Simulation summary

* monoclinic HfO2 (P21/c), Ni on Hf's site, net spin 2 μB at charge 0 and 1 μB at charge -1: DD-r2SCAN (remark: the spin is unsure; a lower electronic state was found; such values missed their lab check) emission width at 0 K (electron capture at charge 0) 0.53 eV